Calculated properties

Calculations on TaTiSi$_2$As$_2$ (P4mm, #99) (keeping the TaVSi$_2$As$_2$ lattice) with WC yield a density of states within about 0.2 eV of the Fermi level of 0.266 states/eV per atom. Calculations on intermetallic HfPtPd$_2$ (P4/mmm, #123) with BEEF-vdW yield a computed band gap of 0.00 eV. Calculations on Cu$_2$HgGeS$_2$Te$_2$ (C2, #5) (-1% (010) biaxial strain) with HISS yield a volume of 23.7 Å³/atom. Calculations on the hafnium palladium germanide HfPdGe (P$\bar{6}$m2, #187) with GGA-PBEsol yield a phonon-limited resistivity at 300 K of 25.2 μΩ cm. With HISS, we obtain for ordered GaSb$_{0.2}$As$_{0.8}$ (I$\bar{4}$, #82) a mean electron effective mass of 0.07 m_e. Calculations on intermetallic CaLaAuCu (F$\bar{4}$3m, #216) with MACE-MPA-0 (machine-learned potential) yield a shear modulus (Hill average) of 20.23 GPa, a Young's modulus (Hill average) of 53.51 GPa, an elastic constant C11 of 82.77 GPa, an elastic constant C12 of 34.08 GPa, an elastic constant C44 of 17.87 GPa and a Poisson's ratio (Hill average) of 0.323. Calculations on ZrRuAuZn (Pmmm) with r²SCAN yield a density of 11.59 g/cm³, a mean distance to the nearest neighbour of 2.718 Å, a lattice constant a of 3.728 Å, a lattice constant b of 3.957 Å, a lattice constant c of 4.417 Å and a mean distance from the Au site to its 14 nearest neighbours of 2.982 Å. With HISS, we obtain for intermetallic PtNi$_2$Ga (P4/mmm, #123) (remark: doubtful: it relaxed to a cell whose proportions differ from the given one's by over 8%) a density of states within about 0.2 eV of the Fermi level of 0.298 states/eV per atom, a spin polarisation near the Fermi level of -26.24 % and a largest spin moment on one atom of 0.856 μB. With OFR2, we obtain for intermetallic Ti$_4$Co$_7$Ni (P2/m, #10) a volume of 11.8 Å³/atom. Calculations on AuCu$_2$SbS$_4$ (I$\bar{4}$2m, #121) (uniaxial strain ε = +1% along [001]) with MGGAC yield a density of states within about 0.2 eV of the Fermi level of 0.041 states/eV per atom. Calculations on MgCd$_2$S$_2$Te (P3m1, #156) with HISS yield a lowest optical phonon at the zone centre (negative if imaginary) of 36.39 cm⁻¹. With HSE, we obtain for Sc2Ru3Pt (R-3m) an elastic constant C33 of 324.2 GPa, an elastic constant C44 of 91.45 GPa, a Poisson's ratio (Hill average) of 0.340, a longitudinal speed of sound in a polycrystal of 5.508 km/s, a transverse speed of sound in a polycrystal of 2.715 km/s and an elastic Debye temperature of 357.9 K.